[transition-state theory on RPBE//r2SCAN+rVV10] 4H-SiC(0001), with one F on each top Si atom, etch step (*C)3SiF + F(g) → (*C)2SiF2 + *C• (F• breaking the Si-C back bond, from the Si side), 0.98 nm² cell (remark: r2SCAN+rVV10 missed its lab check on barriers; on the hexagonally stacked one of this polytype's two terraces; semilocal DFT tends to lower or remove radicals' barriers): log10 of the pseudo-first-order rate constant in s⁻¹ per free site, from the gas at 1 Torr and 25 °C = -7.2, log10 of the pseudo-first-order rate constant in s⁻¹ per free site, from the gas at 1 Torr and 250 °C = -2.5, log10 of the pseudo-first-order rate constant in s⁻¹ per free site, from the gas at 1 Torr and 600 °C = 0.1
[DD-r2SCAN] monoclinic hafnium dioxide (space group #14), Lu_Hf–Ta_Hf pair, ground-state configuration in each charge state (remark: not checked against measurements): lowest principal elastic dipole moment at charge 0 (positive sign: defect expands the lattice) = -0.6 eV, P_2 (q = 0), elastic dipole tensor eigenvalue with P_1 ≤ P_2 ≤ P_3 (positive for expansion) = 1.5 eV, largest eigenvalue of the defect force-dipole tensor at charge 0 (positive when the defect expands the lattice) = 4.1 eV
[harmonic transition-state theory on optB88-vdW//rev-vdW-DF2] the reaction Ti(CH3)2Cp2* → Ti(CH3)2(Cp)* + (Cp)* on Si-terminated C54-TiSi2(111) precovered with 7.7 CH3 per nm², 1.82 nm² cell (remark: the same calculation in rev-vdW-DF2 missed its lab check on clean surfaces' barriers; the surface itself rearranges; only an estimate, as no saddle converged; may be too fast, as any rise to the separated fragments isn't counted): log10 of the forward rate constant in s⁻¹ at 200 °C = -14.0, log10 of the forward rate constant in s⁻¹ at 300 °C = -8.9, log10 of the forward rate constant in s⁻¹ at 400 °C = -5.2, log10 of the reactive sticking probability at 300 °C, assuming no blocking by the layer = -19.6
[DD-r2SCAN] cubic boron nitride, point defect B_N, spin state with total moment 1 μB for defect charge -1 and 0 μB for defect charge -2 (remark: such values missed their lab check): vertical photoluminescence energy for electron capture at charge -1 = 1.57 eV, vertical photoionization energy for electron emission from charge state -2 = 3.20 eV, vertical emission energy for radiative hole capture at charge state -2 = 3.47 eV, vertical photoionisation energy for hole release from charge state -1 = 5.11 eV
[PBEsol on rescaled r2SCAN geometries] copper (space group #225), Mn_Cu–Cl_Cu defect pair, supercell size 108 sites, actual separation 4.99 Å, lattice-site separation 5.05 Å, 1 shared neighboring host atom (remark: the same calculation in r2SCAN missed its lab check on indium's pairs in Cu and Ag): pair binding energy (positive when binding is favorable) = 0.040 eV
[DFT-r2SCAN] a-In-Ga-O (cation ratio In:Ga = 1:1), Ga atom (bonded to 4 O; to 5 O without the defect; 2.55 Å from the defect) at an O vacancy (charge 0; the missing O was bonded to 1 In and 2 Ga; nearest metals Ga at 1.5 Å, In at 1.6 Å, Ga at 2.6 Å, Ga at 3.3 Å and In at 3.4 Å) (remark: such values missed their lab check; a learned potential made the glass): nuclear quadrupole coupling constant C_Q of ⁷¹Ga = 29.4 MHz, asymmetry η_Q of the quadrupole coupling tensor = 0.60
[HSE06//r2SCAN+rVV10] initially clean α-Al2O3(1-102) surface with 6.6 O atoms per nm² each replaced by 2 Cl, surface area of 1.22 nm² per cell (remark: a rebuilt layer, which a real surface needn't reach): vacuum level offset between the modified and unmodified surfaces (modified minus unmodified), referenced to the bulk-like region of the slab = 2.43 eV
[LAK on r2SCAN geometries] amorphous In-Ga-Zn-O (In:Ga:Zn = 1:1:2), O atom (bonded to 2 In and 2 Zn; 3.52 Å from the defect) at two interstitial H from a split H2 (charge 0; as one H on metal and a hydroxyl; the metals nearest to either H are Zn at 1.6 Å, Zn at 2.5 Å, In at 2.6 Å, In at 2.6 Å and In at 2.8 Å) (remark: such values missed their lab check; a learned potential made the glass): ¹⁷O C_Q = 2.02 MHz
[PBEsol on rescaled r2SCAN geometries] molybdenum (space group #229), W_Mo + O_i defect complex, 108-site supercell, pair distance 1.94 Å, no shared host neighbors, O coordinated to 4 Mo (remark: not checked against measurements): pair binding energy (positive when binding is favorable) = -0.187 eV
[DFT-HSE06] MgO (space group Fm-3m), Na on Mg's site next to Ti on Mg's site, charge -1, spin 1, about C2v symmetry, nucleus: O with 5 Mg at 2.03 to 2.10 Å and 1 Ti at 2.20 Å, 2.2 Å from the atom with the most spin, mean of 2 alike: Fermi contact hyperfine coupling a_iso of ¹⁷O = 1.23 MHz, ¹⁷O anisotropic hfi parameter (A∥ − a)/2 = 1.71 MHz, ¹⁷O quadrupole coupling constant = -0.24 MHz, asymmetry of the EFG tensor = 0.09, local spin population from Voronoi analysis = 0.056 electrons, N_p↑ − N_p↓ in the atom's PAW sphere = 0.015 electrons
[optB88-vdW//rev-vdW-DF2] the reaction SiH2Cl2* → SiH2Cl* + Cl* on Ni/Si-terminated NiSi(111) precovered with 1.9 Me-amd per nm², 1.54 nm² cell, Me-amd: N,N'-dimethylacetamidinate (remark: the same calculation in rev-vdW-DF2 missed its lab check on clean surfaces' barriers; the layer rearranges into a higher form than its reference, and a lower one may exist; the search may have missed a lower arrangement of the layer; getting through the layer probably has a higher barrier; an earlier saddle may be higher; the top lies below the separated reactants or products): reverse barrier height, E_b,rev, from products at infinite separation on the surface = 0.96 eV
[r2SCAN-D4/SMD//B3LYP-D4 with no outer waters] reduction half-reaction [WOF(OH)2(H2O)2] + H⁺ + e⁻ ⇌ [WF(OH)3(H2O)2] in aqueous solution (remark: the same calculation in ωB97M-V/SMD missed its lab check; the method's mean absolute error on like measurements is 0.26 V): standard-state reduction potential referenced to SHE = -1.15 V
[binary-encounter-Bethe (BEB) theory on G0W0 levels//ωB97X-D3(BJ)] gaseous Mg(iPr)Cl, name: chloro(isopropyl)magnesium (remark: not checked against measurements): total EI cross section (10 eV) = 0.204 Å², total EI cross section (12 eV) = 0.754 Å², total EI cross section (15 eV) = 2.86 Å², total EI cross section (20 eV) = 6.68 Å², total EI cross section (30 eV) = 11.7 Å², total EI cross section (50 eV) = 15.2 Å²
[DD-RSH-CAM] Ga7AlAs8 (space group F-43m), interstitial Si, an ordered alloy (remark: a further charge may be stable; a lower state may be missing; this method missed its lab check): lower limit of the stable charge states = 0.00 e
[HSE06 on r2SCAN geometries] As-site-doped AlAs (F-43m) with 6.8×10²⁰ Si atoms per cm³ (3.12% of that sublattice), periodic neutral impurities, r2SCAN lattice of the undoped host, spin-orbit coupling neglected (remark: not checked against measurements): hole Fermi energy E_v − E_F of the undoped host at equal hole density in the rigid-band approximation = 0.150 eV, electronic density of states at E_F from the undoped band structure, held rigid with the same number of valence band holes = 6.7e+21 per eV per cm³
[r2SCAN+rVV10] otherwise clean Si0.75Ge0.25(001)-2×1, band of the Si-Cl stretch of Cl bonded to Si (one mode per cell) at the reacting site before the step Cl* + H* → HCl(g) (at the two atoms of one dimer (Si-Cl and Si-H)), 2.4 nm² cell: average length of the stretching bonds = 2.077 Å, Cartesian harmonic force constant k coupling the two atoms along their bond = 13.5 eV/Å²
[r2SCAN with semicore states] amorphous In-Ga-Zn-O (In:Ga:Zn = 3:2:1), In atom (bonded to 6 O at 2.09 to 2.30 Å), no defects, quench #4 (remark: such values missed their lab check, which had only other elements; a learned potential made the glass): indium-115 quadrupolar coupling C_Q = -173 MHz
[LC-ωPBE-D3(BJ)/SMD//B3LYP-D4] the aqueous cleavage of the Ti-N bond of Ti(OH)3-NHTi(OH)3 (a cluster model of the oxidised surface of a nitride of Ti) by acid hydrolysis with H3O⁺, 3 further explicit waters, etchant at 1 mol/L, hydrolysis (remark: this method missed its lab check; no saddle was found, so a constrained structure stands in for it; includes the metal's uptake of water; the metal may hold too few waters; forms with a further bridge, which can be much lower, were left out): free energy barrier to Ti–N bond breaking measured from the isolated reactants at 25 °C = -10.2 kJ/mol
[B2GP-PLYP-D3(BJ)//ωB97X-D3(BJ)] gas-phase dissociative electron attachment e⁻ + NbO(OH)(OiPr)2 → NbO(OH)(OiPr)⁻ + OiPr (remark: not checked against measurements): thermochemical reaction threshold ΔE(0 K) = 3.98 eV
[TASK on r2SCAN geometries] In-site-doped InAs (F-43m) with 2.8×10²⁰ Sc atoms per cm³ (1.56% of that sublattice), without spin-orbit coupling, r2SCAN+rVV10 cell size and shape kept as before doping, periodically spaced neutral dopants (remark: not checked against measurements): host-band free-carrier density normalised to the dopant density = 0.00
[DFT-r2SCAN] gallium(III) nitride (space group #186), N recoil, B4 (wurtzite) structure, knock-on atom with 4 bonds to Ga, 192-atom box at 0 K, knock-on direction [-1 0.57 0.43 0.55], 33° from aiming at a first neighbour, Ga atom at forward distance 1.6 Å and lateral offset 1.1 Å, one simulation with 17.2 eV initial kinetic energy (remark: not checked against measurements): excess energy of the relaxed damaged cell over the undamaged cell = 8.21 eV
[optB88-vdW//rev-vdW-DF2] CH3CHOH adsorbed on F-precovered Ru(0001) with 11.8 F atoms per nm², in-plane cell area 1.02 nm² (remark: the same calculation in rev-vdW-DF2 missed its lab check on clean surfaces; includes a transfer of charge that depends on the cell, and is probably overstated): formation energy relative to CH4(g), H2O(g) and H2(g) = 0.42 eV
[ωB97X-D3(BJ)] pre-reaction complex of the gas-phase protolysis MoO2(NH2)Br + NH3 → MoO2(NH2)2 + HBr, S = 0: entropy minus the summed entropies of the isolated reactants, all at 1 bar and 298 K = -145.3 J/(mol K), total Hirshfeld charge of the reactant 1 fragment = -0.23 e
[rev-vdW-DF2] α-cristobalite SiO2(101) with 4.9 single silanols per nm², band of the antisymmetric deformation of CH3 bonded to N (11 modes per cell) at the reacting site after the step Mg-O-H* + Hf(NMe2)4 → Mg-O-Hf(NMe2)3* + HNMe2 (earlier: MgCp2 binds at O-H and loses Cp as CpH, then H2O replaces the grafted group's Cp with OH, releasing CpH), 1.6 nm² cell (remark: not checked against measurements; the product may have lower forms): infrared intensity I_⊥ (per cell, field perpendicular to the surface plane) = 25 km/mol